Simulation summary

We ran r2SCAN+rVV10 on Tl2PbHg2Se4 (space group C2/m) and found that its average partial charge on thallium by Bader partitioning is 0.58 e, its average partial charge on lead by Bader partitioning is 0.95 e, its average partial charge on mercury by Bader partitioning is 0.33 e and its average partial charge on selenium by Bader partitioning is -0.69 e. We ran r2SCAN shifted to the HSE06 gap on La2CuSbS5 (space group Ima2, #46) and found that its RI (long-wavelength limit) is 2.99, its ion-clamped dielectric constant is 8.94, its index of refraction at 589 nm is 3.37, its long-wavelength Δn is 0.122, its Δn at 589 nm is 0.194 and its E_onset (direct absorption, α = 1/μm) is 2.51 eV.